Simulation summary

With RPBE, we obtain for zinc-blende InSb (space group F-43m) a lattice constant a of 6.717 Å. Experiment gives it a = 6.48 Å (cubic).